{"compound": "Ga4Zn2Sc3", "space_group": "C2/m", "method": "r2SCAN", "minimum zinc–gallium bond distance d_min [angstrom]": 2.45, "minimum scandium–zinc bond distance d_min [angstrom]": 2.94, "minimum scandium–gallium bond distance d_min [angstrom]": 2.95}
{"compound": "BaCoN", "space_group": "Pnma", "method": "r2SCAN", "minimum cobalt–nitrogen bond distance d_min [angstrom]": 1.76, "minimum barium–nitrogen bond distance d_min [angstrom]": 2.78}
{"compound": "C13H13N3OS", "space_group": "P2_1", "method": "r2SCAN+rVV10", "minimum C–C interatomic distance [angstrom]": 1.37, "minimum carbon–sulfur bond distance d_min [angstrom]": 1.68}
{"compound": "GaRh6V", "space_group": "P4/mmm", "method": "r2SCAN", "minimum Rh–Rh interatomic distance [angstrom]": 2.64, "minimum vanadium–rhodium bond distance d_min [angstrom]": 2.64, "minimum rhodium–gallium bond distance d_min [angstrom]": 2.68}
{"compound": "CaSnGeCl6", "space_group": "P42nm", "method": "r2SCAN+rVV10", "minimum germanium–chlorine bond distance d_min [angstrom]": 2.63, "minimum calcium–chlorine bond distance d_min [angstrom]": 2.71, "minimum tin–chlorine bond distance d_min [angstrom]": 2.82}
{"compound": "orthorhombic SnZnN2", "space_group": "Pna2_1", "method": "r2SCAN", "minimum zinc–nitrogen bond distance d_min [angstrom]": 2.05, "minimum tin–nitrogen bond distance d_min [angstrom]": 2.06}
{"compound": "CaMnFeSi2", "space_group": "I-4m2", "method": "r2SCAN", "minimum iron–silicon bond distance d_min [angstrom]": 2.41, "minimum manganese–silicon bond distance d_min [angstrom]": 2.41, "minimum calcium–silicon bond distance d_min [angstrom]": 3.06}
{"compound": "NpSr3O6", "space_group": "R-3", "method": "r2SCAN", "minimum neptunium–oxygen bond distance d_min [angstrom]": 2.07, "minimum strontium–oxygen bond distance d_min [angstrom]": 2.46}
{"compound": "WTi2C3", "space_group": "C2/m", "method": "r2SCAN", "minimum titanium–carbon bond distance d_min [angstrom]": 2.15, "minimum tungsten–carbon bond distance d_min [angstrom]": 2.16}
{"compound": "ZnSrSi2", "space_group": "Pnma", "method": "r2SCAN", "minimum Si–Si interatomic distance [angstrom]": 2.34, "minimum zinc–silicon bond distance d_min [angstrom]": 2.54, "minimum strontium–silicon bond distance d_min [angstrom]": 3.11}
{"compound": "MgTaPd2", "space_group": "P4/mmm", "method": "r2SCAN", "minimum magnesium–palladium bond distance d_min [angstrom]": 2.76, "minimum tantalum–palladium bond distance d_min [angstrom]": 2.81}
{"compound": "PtIr5", "space_group": "Cmmm", "method": "r2SCAN", "minimum Ir–Ir interatomic distance [angstrom]": 2.66, "minimum iridium–platinum bond distance d_min [angstrom]": 2.73}
{"compound": "Zn2AuAg6", "space_group": "C2/m", "method": "r2SCAN", "minimum gold–zinc bond distance d_min [angstrom]": 2.64, "minimum silver–zinc bond distance d_min [angstrom]": 2.69}
{"compound": "K2AtBr5", "space_group": "P-1", "method": "r2SCAN+rVV10", "minimum Br–Br interatomic distance [angstrom]": 2.59, "minimum astatine–bromine bond distance d_min [angstrom]": 2.78, "minimum potassium–bromine bond distance d_min [angstrom]": 3.25}
{"compound": "PtNi4V5", "space_group": "P4/mmm", "method": "r2SCAN", "minimum vanadium–nickel bond distance d_min [angstrom]": 2.56, "minimum Pt–Pt interatomic distance [angstrom]": 2.58}
{"compound": "PdAgAs2O7", "space_group": "C2", "method": "r2SCAN", "minimum arsenic–oxygen bond distance d_min [angstrom]": 1.66, "minimum palladium–oxygen bond distance d_min [angstrom]": 2.01, "minimum silver–oxygen bond distance d_min [angstrom]": 2.27}
{"compound": "Al2AgMgY4", "space_group": "R-3m", "method": "r2SCAN", "minimum yttrium–silver bond distance d_min [angstrom]": 3.07, "minimum yttrium–aluminum bond distance d_min [angstrom]": 3.10, "minimum yttrium–magnesium bond distance d_min [angstrom]": 3.21}
{"compound": "ordered Mg0.25Cd0.75Br2", "space_group": "R-3m", "method": "r2SCAN+rVV10", "minimum magnesium–bromine bond distance d_min [angstrom]": 2.70, "minimum cadmium–bromine bond distance d_min [angstrom]": 2.77}
{"compound": "IrCoKSe3", "space_group": "P2_1/m", "method": "r2SCAN", "minimum cobalt–selenium bond distance d_min [angstrom]": 2.35, "minimum iridium–selenium bond distance d_min [angstrom]": 2.48, "minimum potassium–selenium bond distance d_min [angstrom]": 3.30}
{"compound": "InNa2F5", "space_group": "Cmcm", "method": "r2SCAN", "minimum indium–fluorine bond distance d_min [angstrom]": 2.03, "minimum sodium–fluorine bond distance d_min [angstrom]": 2.20}
{"compound": "Re3Se4Br", "space_group": "P21/c", "method": "r2SCAN", "minimum rhenium–selenium bond distance d_min [angstrom]": 2.50, "minimum rhenium–bromine bond distance d_min [angstrom]": 2.64}
{"compound": "In2Pb2Si2O9", "space_group": "Pna2_1", "method": "r2SCAN", "minimum silicon–oxygen bond distance d_min [angstrom]": 1.62, "minimum indium–oxygen bond distance d_min [angstrom]": 2.07, "minimum lead–oxygen bond distance d_min [angstrom]": 2.24}
{"compound": "SnBa4P", "space_group": "C2/c", "method": "r2SCAN", "minimum barium–phosphorus bond distance d_min [angstrom]": 3.17, "minimum barium–tin bond distance d_min [angstrom]": 3.52}
{"compound": "Ti2CoO5", "space_group": "C2/c", "method": "r2SCAN+U", "minimum titanium–oxygen bond distance d_min [angstrom]": 1.82, "minimum cobalt–oxygen bond distance d_min [angstrom]": 2.08}
{"compound": "ZnRu2Si", "space_group": "Cmcm", "method": "r2SCAN", "minimum ruthenium–silicon bond distance d_min [angstrom]": 2.34, "minimum zinc–silicon bond distance d_min [angstrom]": 2.63}
{"compound": "SrMgOsO6", "space_group": "P312", "method": "r2SCAN", "minimum osmium–oxygen bond distance d_min [angstrom]": 1.85, "minimum magnesium–oxygen bond distance d_min [angstrom]": 2.05, "minimum strontium–oxygen bond distance d_min [angstrom]": 2.52}
{"compound": "Ti2Sc4Ge3C3", "space_group": "C2/c", "method": "r2SCAN", "minimum titanium–carbon bond distance d_min [angstrom]": 2.10, "minimum scandium–carbon bond distance d_min [angstrom]": 2.29, "minimum Ge–Ge interatomic distance [angstrom]": 2.68}
{"compound": "Rh6HfSc5", "space_group": "Cmmm", "method": "r2SCAN", "minimum hafnium–rhodium bond distance d_min [angstrom]": 2.76, "minimum scandium–rhodium bond distance d_min [angstrom]": 2.77}
{"compound": "Ni4TiY2Ge3", "space_group": "P-4m2", "method": "r2SCAN", "minimum nickel–germanium bond distance d_min [angstrom]": 2.35, "minimum titanium–nickel bond distance d_min [angstrom]": 2.44, "minimum yttrium–germanium bond distance d_min [angstrom]": 2.99}
{"compound": "Cu2Bi2YO4S2", "space_group": "I4/mmm", "method": "r2SCAN+rVV10", "minimum bismuth–oxygen bond distance d_min [angstrom]": 2.22, "minimum copper–sulfur bond distance d_min [angstrom]": 2.34, "minimum yttrium–oxygen bond distance d_min [angstrom]": 2.36}
{"compound": "UNi2Tl2S4", "space_group": "C2/m", "method": "r2SCAN", "minimum nickel–sulfur bond distance d_min [angstrom]": 2.28, "minimum uranium–sulfur bond distance d_min [angstrom]": 2.67, "minimum thallium–sulfur bond distance d_min [angstrom]": 3.18}
{"compound": "GaInNaI3", "space_group": "P2_1/m", "method": "r2SCAN+rVV10", "minimum Ga–Ga interatomic distance [angstrom]": 2.79, "minimum gallium–iodine bond distance d_min [angstrom]": 2.83, "minimum sodium–iodine bond distance d_min [angstrom]": 3.10, "minimum indium–gallium bond distance d_min [angstrom]": 3.29}